{"formula": "an isolated pair of neutral F and Cu atoms", "case": "lowest electronic state found, positive if the Cu end is positive", "xc": "scalar-relativistic r²SCAN", "electric dipole moment μ(r = 1 Å) [D]": -0.34, "electric dipole moment μ(r = 1.1 Å) [D]": 0.62, "electric dipole moment μ(r = 1.2 Å) [D]": 1.47, "electric dipole moment μ(r = 1.3 Å) [D]": 2.20, "electric dipole moment μ(r = 1.4 Å) [D]": 2.83, "electric dipole moment μ(r = 1.5 Å) [D]": 3.39}
{"formula": "surface reaction MoO(OH)Br2_ads → MoO2Br2_ads + H_ads on single-crystal Mo(321)", "xc": "harmonic transition-state theory on optB88-vdW//rev-vdW-DF2", "remark": "the same calculation in rev-vdW-DF2 missed its lab check on barriers", "log10 of the forward rate constant in s⁻¹ at 200 °C": 7.8, "log10 of the forward rate constant in s⁻¹ at 300 °C": 8.7, "log10 of the forward rate constant in s⁻¹ at 400 °C": 9.3, "log10 of the reverse reaction rate per site in s⁻¹ at unit coverages and 300 °C": -1.0}
{"formula": "IrAl", "sg": "Pm-3m", "case": "hydrogen interstitial migration, quantum tunnelling not included", "xc": "r²SCAN+rVV10 + harmonic transition-state theory on rescaled r²SCAN geometries and vibrations", "remark": "not checked against measurements; the real crystal is probably full of vacancies, unlike this ideal one; most of the impurity would be trapped at vacancies, so a measured diffusivity would be lower", "base-10 logarithm of the diffusivity D (m²/s) at 100 °C": -14.9, "base-10 logarithm of the diffusivity D (m²/s) at 400 °C": -11.0, "base-10 logarithm of the diffusivity D (m²/s) at 800 °C": -9.2, "apparent activation energy of the diffusion coefficient at 400 °C [eV]": 0.65, "log10 D_0 (D_0 in m²/s, T = 400 °C)": -6.2}
{"formula": "layered hexagonal (held flat) Al0.75Sc0.25N with Ga on 8.33% of the cation sites", "case": "clamped to the wurtzite phase's (0001) plane at 0% biaxial strain, one quasi-random Al32Sc12Ga4N48 cell", "xc": "r²SCAN+rVV10", "effective coordination number (ECN) of N": 3.5, "mean bond distance of N to its bonded neighbours [Å]": 1.883}
{"formula": "gas-phase reaction GeH3(NHtBu) → GeH3 + NHtBu", "xc": "CCSD(T)//PBE0-D3(BJ)", "remark": "not checked against measurements", "reaction enthalpy for bond cleavage at 298 K [kJ mol⁻¹]": 327.5}
{"formula": "surface reaction AlClF* → AlCl* + F* on the Al-terminated γ-TiAl(110) surface", "xc": "r²SCAN+rVV10//rev-vdW-DF2", "remark": "the same calculation in rev-vdW-DF2 missed its lab check; the slab's lower magnetic state isn't used", "E_a from the adsorbed reactant [eV]": 0.66}
{"formula": "dissociation of adsorbed CH3O into adsorbed HCHO and H on the N/Ti-terminated TiN(100) surface", "xc": "r²SCAN+rVV10//rev-vdW-DF2", "remark": "not checked against measurements", "energy change of the surface reaction, each species adsorbed on its own [eV]": 1.16}
{"formula": "gas-phase ion-pair formation e⁻ + PCl2(NHMe) → PCl(NHMe)⁺ + Cl⁻ + e⁻", "xc": "CCSD(T)//ωB97X-D3(BJ)", "remark": "not checked against measurements", "minimum energy thermochemically required for the reaction at 0 K [eV]": 6.79}
{"formula": "Al(CH3CH(CH2)CH3)2(dmap) adsorbed on Al/Ni-terminated NiAl(110)", "case": "dmap: 1-dimethylamino-2-propoxide", "xc": "rev-vdW-DF2", "remark": "this method missed its lab check", "binding energy to the surface (negative if bound) [eV]": -1.83, "formation energy relative to Al(s), CH4(g), H2O(g), NH3(g) and H2(g) [eV]": 6.25}
{"formula": "a rearranged form of bare β-Si3N4(0001), after replacing 2.7 N per nm² by 3 F each", "case": "1.50 nm² cell", "xc": "r²SCAN+rVV10", "remark": "a rebuilt layer, which a real surface needn't reach; this coverage is unstable against its neighbours, or a lower structure was missed", "avg. Bader partial charge prior to modification, surface Si binding 1 added F [e]": 3.10, "average Bader charge on surface Si atoms with 1 added F, after surface modification [e]": 3.26, "initial mean bond distance to back-bonded N neighbors, intact bonds, for surface Si that takes up 1 added F [Å]": 1.772, "mean Si–N back-bond length after modification, intact back bonds of surface Si bonded to 1 added F [Å]": 1.725}
{"formula": "B3 aluminum arsenide", "case": "Li_{Al}", "xc": "HSE06", "remark": "a further charge may be stable", "maximum stable charge state [e]": 0.00, "lowest stable defect charge state [e]": -2}
{"formula": "wurtzite GaN with Zn on 18.8% of the cation sites and compensating vacancies on 6.25% of the N sites", "case": "stress-free, one quasi-random Ga39Zn9N45 cell, uniform polarization reversal through the layered hexagonal structure", "xc": "GGA-PBEsol", "remark": "not checked against measurements", "barrier height for polarization switching [meV per formula unit]": 338.2, "energy of the switched state relative to the initial state, with the dopant sites unchanged [meV per formula unit]": 13.9}
{"formula": "hexagonal lanthana", "case": "Zn_{La}, net magnetization 0 μB (q = -1), 1 μB (q = -2)", "xc": "DD-r²SCAN", "remark": "one charge is never the lowest (negative U); such values missed their lab check", "vertical defect-to-conduction-band transition energy, initial charge -2 [eV]": 2.26}
{"formula": "bare monoclinic HfO2(-111)", "case": "surface O atom (bonded to 2 Hf, and to Si of the adsorbate; 0.1 Å above the adsorbate-free surface's top heavy atom) beside reacted SiH4 (split into SiH3 (on O) and H (on Hf)), coverage 0.76 per nm²", "xc": "r²SCAN ΔSCF on r²SCAN+rVV10 geometries", "remark": "its lab check passed, but had no case like this; other products may be lower", "O 1s core-level binding energy (CLBE, from the surface's pre-adsorption vacuum level, aligned to one measured peak) [eV]": 535.92, "XPS chemical shift of O 1s from the substrate component [eV]": 0.44, "ΔBE_initial(O 1s) vs. substrate peak [eV]": -0.23, "final-state term of ΔE_B(O 1s) relative to the substrate peak [eV]": 0.67}
{"formula": "gaseous [Cu(iPr-amd)]2", "case": "iPr-amd: N,N'-diisopropylacetamidinato", "xc": "PBE0-D3(BJ)", "Cu-N bond length (central atom to ligand) [Å]": 1.878, "intrinsic atomic orbital (IAO) charge of the central Cu atom [e]": 0.53, "net Bader charge on the Cu center [e]": 0.53, "intramolecular distance between the two central atoms [Å]": 2.422}
{"formula": "lanthanum and germanium co-doped monoclinic ZrO2 (P21/c) on 12.5% and 6.25% of cation sites respectively, with 3.12% of O sites vacant for charge compensation", "case": "cell and ions relaxed to zero stress, single Zr26La4Ge2O62 SQS cell", "xc": "r²SCAN+rVV10", "mean Z* of La [e]": 4.33, "mean Z* of Zr [e]": 5.22, "mean Z* of Ge [e]": 4.26, "mean Z* of O [e]": -2.61}